formula  space group  theory  absorption cross section per unit volume of a small sphere in water from 400 to 700 nm [μm²/μm³]  absorption cross section per unit volume of a small sphere in water from 700 to 1350 nm [μm²/μm³]
tetragonal As$_{3}$Cu$_{4}$SbSr$_{2}$  P-4m2, No. 115  DFT-r2SCAN  14  9.1
tetragonal NiPtRhW  I-4m2, No. 119  DFT-r2SCAN  5.9  3.3
cubic Cl$_{6}$KRe  F-43m, No. 216  r2SCAN+rVV10  8.1  0.82
orthorhombic CuPdPt$_{2}$  Imma, No. 74  DFT-r2SCAN  15  2.5
cubic Ba$_{2}$CrH$_{6}$  Fm-3m, No. 225  DFT-r2SCAN  6.7  22
orthorhombic Al$_{5}$Ir$_{2}$La  Immm, No. 71  DFT-r2SCAN  20  5.5
tetragonal CaMg$_{4}$Si$_{3}$  P4/mmm, No. 123  DFT-r2SCAN  7.2  1.3
tetragonal Cs$_{2}$SSb$_{2}$Sc$_{2}$  I4/mmm, No. 139  r2SCAN+rVV10  13  4.1
trigonal BiPt$_{2}$Se$_{3}$  P-3m1, No. 164  r2SCAN+rVV10  19  6.7
AsTe2  Pnma  r2SCAN+rVV10  13  3.3
Ti4C2O  C2/m  DFT-r2SCAN  16  5.0
rhombohedral Ba$_{2}$GaMg$_{6}$Zn  R-3m, No. 166  DFT-r2SCAN  17  3.8